Simulation summary

Calculations on the (010) surface of BaZn2Sb2 (Pnma) (4.5 Å film) with r2SCAN yield an electron affinity (EA) of 3.01 eV.
With HSE06, we obtain for Sb substituting for Mo in MoIr3 (P63/mmc) (1 in 6) an average DOS within approximately ±0.4 eV of the Fermi level of 0.449 states/eV per atom.